Simulation summary

double perovskite MgLa2GeO6 (uniaxial strain ε = +1% along [11-20]) was studied in r²SCAN (remark: doubtful: the cells may differ in a second way, such as a distortion that only some of them made, so their differences needn't come from the stated change), where its energy relative to the unstrained cell equals 0.815 meV/atom. Within r²SCAN, ZrTiPd2Si4 (P4mm) is found to have a resistivity from phonons at 300 K (in the basal plane) of 46.65 μΩ cm, a resistivity from phonons at 300 K (along c) of 85.19 μΩ cm, an electron-phonon coupling constant λ of 0.501 and an electrons' mean free path at 300 K of 3.639 nm. KNaAl2Po3Te (C2) was studied in PET-MAD-S 1.6 (machine-learned potential), where its energy of formation equals -0.72 eV per atom. Within GGA-PBEsol, NiAg3 (C2/m) is found to have a lattice constant a of 4.828 Å, a lattice constant b of 2.780 Å, a lattice constant c of 9.142 Å, a density of 10.51 g/cm³, a mean distance to the nearest neighbour of 2.679 Å and a mean distance from Ag to its 12 nearest neighbours of 2.795 Å. Within DFT-LDA, BaIn2Te2Se2 (C2) is found to have an energy of formation of -0.88 eV per atom. L21 MnFe2Si was studied in r²SCAN, where its lowest optical phonon at the zone centre (negative if imaginary) equals 259.6 cm⁻¹. Within DFT-LDA, Ta3Cu2 (I4/mmm) is found to have a density of states within about 0.2 eV of the Fermi level of 0.565 states/eV per atom. Within GGA-PBEsol, LaNiSi2 (R-3m) is found to have a calculated band gap of 0.00 eV.